Calculated properties

breakdown of Al(CH3)3* into Al(CH3)2* and CH3* on an Ru(10-15) surface carrying a preadsorbed Al layer of 5.9 atoms per nm², 1.35 nm² of surface per periodic cell; harmonic transition-state theory on rev-vdW-DF2 (remark: this method missed its lab check on clean surfaces' barriers; no saddle, as the path falls straight to the products; may be too fast, as any rise to the separated fragments isn't counted; further bonds break past the saddle); log10 of the reaction probability per collision from the gas (300 °C) 0.0
aqueous conversion of [Zn(C3H4N2)2(OH)(H2O)2]⁺ (trigonal bipyramidal, singlet, ligand bound by 2 ring N, protonated at ring N ×2) to [Zn(C3H3N2)(C3H4N2)(H2O)3]⁺ (trigonal bipyramidal, singlet, ligand bound by 2 ring N, protonated at ring N), balanced by liquid water; ligand, in any protonation state: pyrazole; ωB97M-V/SMD//B3LYP-D4 with 12 explicit outer waters and a learned potential's vibrations (remark: not checked against measurements; unsure by about 10 kJ/mol); standard Gibbs energy change at 25 °C 16.0 kJ/mol
the gas-phase protolysis Al(CH3CH(CH3)O)(CH3)(NH2) + NH3 → Al(CH3CH(CH3)O)(NH2)2 + CH4; ωB97X-D3(BJ); Al-N distance (new bond in the first product) 1.77 Å; Al-N Mayer bond order (new bond in the first product) 1.20; Hirshfeld charge on the Al in the first product 0.62 e; H-C distance (new bond in the second product) 1.10 Å; H-C Mayer bond order (new bond in the second product) 1.00
Ta5N6 [P63/mcm], Cd diffusing interstitially; RPBE on r²SCAN geometries (remark: not checked against measurements; may be a little too low, as the path may rely on the cell's periodic images); migration barrier (within the (001) plane) 4.04 eV; upper bound on the migration barrier (in all three dimensions) 7.91 eV; solution energy at the highest saddle (against bulk Cd) 8.72 eV
C interstitial near the Al2O3/4H-SiC(0001) interface, 1.1 Å from the Si-face 4H-SiC (0001) interface (interface 1) into the amorphous Al2O3, (1 Al + 2 O) bonded at q = +2, (3 Al + 1 O) bonded at q = -2; r2SCAN (remark: one site in one model; includes a wider rearrangement of the stack; the same calculation in HSE06 missed its lab check); effective correlation energy U (charge +1) 0.58 eV
amorphous Al2O3 with 7.2 F per nm², ligand transfer F* + SiCl3(CH3) → Cl* + SiFCl2(CH3), which hands Cl to a top Al atom (originally bonded to 2 O and 2 F), 1.11 nm² cell; ωB97M-V//r²SCAN+rVV10 (remark: r2SCAN+rVV10 missed its lab check on barriers; a more strongly bound state lies off this path; one patch of a glass that a learned potential made; the barrier may be largely the molecule's release from another site; the surface is metastable, as it has a lower form); overall barrier (largest rise from any state to a later one, desorption included) 0.72 eV
migration of the O atom deeper into ScSi at its Sc-terminated (010) surface, cell axes with c < a < b, adsorbed O at 10.3 nm⁻² (6/cell), least-bound atom only, rest left on the surface, inward from its best surface site to its best site in the top 2.15 Å; r²SCAN+rVV10 on rescaled rev-vdW-DF2 geometries (remark: not checked against measurements; metastable, as a structure with a displaced host atom lies lower; a lower minimum on the outer side makes the barrier from there higher; the saddle leads to a state with another adatom moved; not the effective barrier, as the route passes a lower minimum that would trap the atom); energy of the saddle point relative to the starting site (without zero-point energy) 0.45 eV
the reaction WO2* → WO* + O* on Si-terminated tetragonal WSi2(112) precovered with 16.9 Si per nm², 1.24 nm² cell; rev-vdW-DF2 (remark: this method missed its lab check on clean surfaces' barriers; the surface itself rearranges; the layer rearranges into a lower form than its reference; the layer has a lower arrangement that the search missed); reverse activation barrier from the separately adsorbed products 1.07 eV
Nb2N [P-31m], vacancy-assisted Cr migration, substitutional on the Nb site, paired with V_Nb; RPBE on r²SCAN geometries; magnetic moment of Cr (in the lowest state) 1.80 μB
SiH3Cl* → SiH3* + Cl* on Si-terminated TaSi2(10-12) with 11.8 Si/nm² preadsorbed, 1.53 nm² of surface per periodic cell; optB88-vdW//rev-vdW-DF2 (remark: not checked against measurements); reaction energy (each species adsorbed separately) -1.06 eV
missing O atom near the interface of amorphous Y2O3 with amorphous SiO2, 1.3 Å into the amorphous Y2O3 from interface 1, total charge 0, reaction: among the atoms of the O vacancy + H2, a step that breaks Y-O, Y-H, Y-O and Y-H and forms Y-H, Y-O, Y-H and Y-H; r²SCAN+rVV10 (remark: one path at one site in one model; a more direct path may be much lower; an end point may not be fully relaxed; more than one step, with one saddle converged; not checked against measurements); forward barrier 1.37 eV
Si vacancy near the SiO2/Si0.75Ge0.25(001) interface (Si0.75Ge0.25 strained to Si), Si0.75Ge0.25 side of interface 1, d = 3.5 Å, NN = 1 Ge + 3 Si; r2SCAN (remark: one site in one model; shallow levels aren't counted; a nearby site is lower; a lower state of another sort isn't counted; includes a wider rearrangement of the stack); stable charge with the Fermi level at the VBM of Si0.75Ge0.25 0.00 e; stable charge with the Fermi level at the CBM of Si0.75Ge0.25 -2 e
zircon-type HfSiO4, Ni on the Hf site (Ni_Hf), μ_tot(q = +1) = 3 μB, μ_tot(q = 0) = 2 μB; HSE06 + one-dimensional multiphonon theory (remark: such values missed their lab check badly, and real capture can be far faster); direct multiphonon capture cross-section at 300 K (hole capture at charge 0) 4.2e-16 cm²; direct multiphonon capture cross-section at 150 K (hole capture at charge 0) 6.2e-16 cm²; direct multiphonon capture cross-section at 450 K (hole capture at charge 0) 3.1e-16 cm²; direct multiphonon capture coefficient at 300 K (hole capture at charge 0) 2.6e-09 cm³/s; activation energy of the capture cross-section near 300 K (hole capture at charge 0) -0.02 eV
amorphous In-Ga-Zn-O (In:Ga:Zn = 1:3:6), O atom (bonded to 1 Ga and 3 Zn; 3.70 Å from the defect) at interstitial H (charge +1; as a hydroxyl; nearest metals Zn at 2.4 Å, Zn at 2.4 Å, Zn at 2.5 Å, In at 2.8 Å and Ga at 2.8 Å); LAK on r²SCAN geometries (remark: such values missed their lab check; a learned potential made the glass; includes a lasting rearrangement of the glass); quadrupole coupling C_Q of ¹⁷O 2.56 MHz
polar orthorhombic Hf0.5Zr0.5O2(111) thin film (space group Pca2_1) with rhodium (111) top and bottom electrodes shorted together, 6 cation planes thick, ordered alloy, fcc Rh strained to fit the film, abrupt single-domain model, polarization counted from cubic fluorite, with 1 O removed for each outermost cation at its top interface, polarized away from the top interface; TASK on r²SCAN+rVV10 geometries (remark: not checked against measurements); shift of the top interface's electron barrier from the stoichiometric interface's -0.50 eV
amorphous In-Ga-Zn-O (In:Ga:Zn = 4:2:3), O atom (bonded to 4 In; 3.80 Å from the defect) at an O vacancy with one H 3.5 Å away (charge -1; as H on metal; the missing O was bonded to 3 In and 1 Zn; the metals nearest to the vacant site are In at 1.9 Å, In at 2.2 Å, In at 2.2 Å, In at 2.4 Å and Zn at 2.9 Å); r2SCAN (remark: not checked against measurements; a learned potential made the glass; it may ionize in a larger cell; metals trap two of the electrons, and in HSE06 such forms are almost never as stable as charge +1; without the cell's charged background, about 0.2 eV higher per unit of positive charge; with the core hole its sign may differ); initial-state O 1s binding-energy shift (relative to its element's mean in the defect-free film) 0.19 eV; initial-state O 1s binding-energy shift (relative to the same atom without the defect) -0.41 eV